Computed values

PW91 run on W2Hf2C3 (R-3m, No. 166) finished: near-Fermi-level density of states (DOS, window half-width ≈ 0.4 eV) = 0.454 states/eV per atom